First-principles data

Q: What does DFT-LDA give for antimony replacing tellurium (SbTe) (next to 3 Hg and 1 Zn) in monoclinic Zn2Hg2S3Te (space group Pm) (1/4 substitution) (remark: doubtful)?
A: The net spin moment of the cell is 0.156 μB and the largest spin moment on one atom is 0.056 μB.

Q: What does N12 give for neutral interstitial copper (Cu_i) in rhombohedral CdK4Br6 (space group R-3c) (supercell size: 44 atoms) (remark: doubtful: the moment doesn't fit the electron count, so bands are partly filled on this k-mesh)?
A: The net spin moment of the cell is 0.747 μB and the largest spin moment on one atom is 0.219 μB.

Task: estimate the r2SCAN-L result for sodium replacing aluminum (NaAl) in AlN (1/24 substitution).
Answer: net spin moment of the cell 2 μB and largest spin moment on one atom 0.370 μB

Task: estimate the r2SCAN+rVV10 result for arsenic replacing oxygen (AsO) in 2H-CuYO2 (space group P63/mmc) (1/16 substitution).
Answer: net spin moment of the cell 1 μB and largest spin moment on one atom 0.220 μB

Q: What does GGA-PBEsol give for a neutral cerium vacancy defect (VCe) in tetragonal AgCeAs2 (space group P4/nmm) (supercell size: 32 atoms) (remark: doubtful)?
A: The net spin moment of the cell is 0.000 μB.

Q: What does r²SCAN give for a neutral Mn vacancy in Ba2UMnO6 (space group Fm-3m) (40-atom cell)?
A: The net spin moment of the cell is 13 μB and the largest spin moment on one atom is 3.613 μB.

Task: estimate the HSEsol result for zinc replacing silicon (Zn_Si) (site 2 of 3) in tetragonal Pt3VLa2Si4 (space group P-4m2) (1/16 substitution) (remark: doubtful).
Answer: net spin moment of the cell 10.25 μB

Task: estimate the r2SCAN-L result for N substituting for O (next to 1 Sn) in CaSnO3 (space group P21/c) (1 in 24).
Answer: net spin moment of the cell 1 μB and largest spin moment on one atom 0.579 μB

Task: estimate the GGA-PBEsol result for a neutral germanium-on-silver antisite defect (GeAg) in cubic TlAgGeF6 (space group F-43m) (supercell size: 36 atoms) (remark: doubtful).
Answer: net spin moment of the cell 0.470 μB and largest spin moment on one atom 0.049 μB

Task: estimate the r²SCAN result for Mn substituting for V in α-V2O5 (space group Pmmn) (25% Mn).
Answer: net spin moment of the cell 2 μB

Q: What does GGA-PBEsol give for arsenic replacing bismuth (AsBi) in tetragonal BiMnNa (space group P4/nmm) (1/8 substitution)?
A: The net spin moment of the cell is 0.000 μB and the largest spin moment on one atom is 3.820 μB.

Q: What does r²SCAN give for a neutral silicon vacancy defect (VSi) (site 6 of 6) in monoclinic ordered Sn0.1Ge0.3Si0.6 (space group Cm) (supercell size: 30 atoms) (remark: doubtful: the moment doesn't fit the electron count, so bands are partly filled on this k-mesh)?
A: The net spin moment of the cell is 0.667 μB and the largest spin moment on one atom is 0.096 μB.